Formula & Space group & Method & Result \\
\hline
(SF3)(BF4) & P21/m & r2SCAN+rVV10 & net magnetic moment 0.00 μB/atom \\
(001) Bi2PbSe2Te2 surface & Pnma & r2SCAN+rVV10 & surface energy 0.32 J/m2 \\